With r2SCAN+rVV10, we obtain for orthorhombic Pd3S (001) on cubic La2Hf2O7 (110) (remark: this method failed a lab check: work of separation) a work of separation of 0.71 J/m². With r2SCAN+rVV10, we obtain for tetragonal TaO2 (110) on TiO2 (100) (P4_2/mnm) (remark: this method failed a lab check: work of separation) a work of separation of 1.35 J/m². Calculations on orthorhombic Ge2ON2 (100) on SiO2 (101) (I-42d) with r2SCAN+rVV10 yield a work of separation of 2.48 J/m² and an interface dipole of 2.09 eV. With r2SCAN+rVV10, we obtain for tetragonal NbP (001) on monoclinic CoGe (110) (remark: the work of separation and contact potential missed their lab checks) a work of separation of 2.86 J/m², a shortest distance across of 2.10 Å and a contact potential of -0.30 eV. Calculations on cubic GaP (100) on cubic AlP (100), lattice match 2 with r2SCAN+rVV10 yield a work of separation of 3.07 J/m². With r2SCAN+rVV10, we obtain for Fm-3m TbTe(100) on Pn-3m Ag2O(100) (remark: this method failed a lab check: work of separation) a work of separation of 3.26 J/m². Calculations on trigonal SiO2 (01-11) on orthorhombic Ca2SiO4 (100) with r2SCAN+rVV10 yield a work of separation of 1.22 J/m² and an interface dipole of 2.07 eV. With r2SCAN+rVV10, we obtain for Fm-3m ScN(100) on Cc Ga2S3(010) a work of separation of 0.93 J/m² and an interface dipole of -1.32 eV. With r2SCAN+rVV10, we obtain for tetragonal InGaAs2 (100) [zincblende (110)] on SiO2 (100) (I-42d) a work of separation of 0.48 J/m² and an interface dipole of -0.38 eV. With r2SCAN+rVV10, we obtain for I-43d Bi4Ge3O12(100) on I-42m Cu2ZnGeS4(001) a work of separation of 0.46 J/m². With r2SCAN+rVV10, we obtain for cubic Cu3NbS4 (110) on cubic CaF2 (110) a work of separation of 0.35 J/m². With r2SCAN+rVV10, we obtain for hexagonal Tm (10-10) on tetragonal CaMoO4 (001) (remark: this method failed a lab check: work of separation) a work of separation of 3.07 J/m². With r2SCAN+rVV10, we obtain for tetragonal Cu2WS4 (001) on cubic Cu3NbSe4 (100) a work of separation of 0.46 J/m² and an interface dipole of -1.09 eV. Calculations on P-43m Cu3VS4(110) on F-43m CdSe(110) with r2SCAN+rVV10 yield a work of separation of 0.51 J/m² and an interface dipole of 1.31 eV. With r2SCAN+rVV10, we obtain for Ir (001) on top of rhombohedral trifluoride-type AlF3 (10−10) (remark: this method failed a lab check: a work of adhesion's change between two substrates) a work of separation of 0.64 J/m², a work of adhesion (at most twice the metal's surface energy) of 0.64 J/m² and a contact angle of 145 degrees. With r2SCAN+rVV10, we obtain for Cmcm ZrSi2(010) on Pnma PdSi(011) (remark: the work of separation and contact potential missed their lab checks) a work of separation of 2.77 J/m² and a contact potential of -0.61 eV. Calculations on tetragonal FeF2 (101) on orthorhombic Si2N2O (100) with r2SCAN+rVV10 yield a work of separation of 2.39 J/m² and an interface dipole of 0.48 eV. Calculations on P-3m1 AgScSe2(10-12) on P63/mmc LiO(10-10) with r2SCAN+rVV10 yield a work of separation of 0.36 J/m². With r2SCAN+rVV10, we obtain for CuPd (110) on top of TiO2 (100) (rutile type) (remark: this method failed a lab check: a work of adhesion's change between two substrates) a work of separation of 0.93 J/m² and a work of adhesion (at most twice the metal's surface energy) of 0.93 J/m². Calculations on γ-Mg2GeO4 (110) on cubic NaCl (100) with r2SCAN+rVV10 yield a work of separation of 0.60 J/m² and an interface dipole of -0.11 eV. Calculations on cubic Cu3TaSe4 (100) on tetragonal Ba2OTe (001) with r2SCAN+rVV10 yield a work of separation of 0.53 J/m² and an interface dipole of 1.43 eV. Calculations on full-Heusler Co2FeAl (110) on γ-Mg2GeO4 (110) with r2SCAN+rVV10 (remark: this method failed a lab check: work of separation) yield a work of separation of 1.59 J/m². With r2SCAN+rVV10, we obtain for cubic Cu3TaS4 (100) on orthorhombic La3TaO7 (100) a work of separation of 1.00 J/m² and an interface dipole of 3.04 eV. With r2SCAN+rVV10, we obtain for monoclinic Pt5Se4 (001) on Fe2P-type Pd2Si (10-10) a work of separation of 1.83 J/m², a shortest distance across of 2.33 Å and a contact potential of 0.55 eV.